Computed values

Bi2O2Se (#139), +3.6% biaxial strain in the (110) plane; DFT-PBE (remark: without LO-TO splitting); highest Γ-point phonon frequency 435 cm-1